Simulation summary

With WC, we obtain for dimolybdenum nitride (space group P42/mnm) (constrained to the V2N lattice) a DOS within ~0.2 eV of E_F of 0.591 states/eV per atom.